DFT results

- monoclinic ZrO2 (P21/c), substitutional lanthanum impurity at the zirconium site, charge 0, spin 1/2, about C1 symmetry, nucleus: Zr with 7 O at 2.04 to 2.26 Å, 3.18 Å from the atom with the most spin: DD-PBE0 on HSE06 geometries (remark: a lower, rearranged state exists; the isotropic part is numerically unsure by about 3 MHz; the isotropic part lacks core polarization) isotropic hyperfine parameter a for zirconium-91 4.17 MHz
- ordered Hf0.5Zr0.5O2 (Pc), substitutional aluminum impurity at the hafnium site, polar orthorhombic phase, Hf and Zr in alternate (001) planes, charge 0, spin 1/2, about C1 symmetry, nucleus: Zr with 7 O at 2.01 to 2.40 Å, 2.4 Å from the atom with the most spin: DD-PBE0 on HSE06 geometries (remark: a lower, rearranged state exists; the isotropic part is numerically unsure by about 3 MHz; the isotropic part lacks core polarization) isotropic hyperfine parameter a for zirconium-91 5.29 MHz